DFT results

1. Ca2VN3 in C2/c, on the lattice of Ca2NbN3: PBEsol (remark: without LO-TO splitting) highest optical phonon frequency at Γ 729 cm^-1